We ran r2SCAN meta-GGA on hexagonal TaInS2 (No. 187) (-1.2% uniaxial strain parallel to [0001]) and found that its mean atomic volume is 20.7 A^3/atom.
We ran r2SCAN meta-GGA on tetragonal Sc4ZrTiIn6 (No. 139) and found that its mean atomic volume is 21.7 A^3/atom.
We ran GGA-PBEsol on Au5Li (P4/mmm) (remark: doubtful) and found that its density of states within about 0.2 eV of the Fermi energy is 0.243 states/eV per atom.
When V3WAl2C2 (P3m1) is calculated with optB88-vdW, the density of states within about 0.2 eV of the Fermi energy is 0.560 states/eV per atom.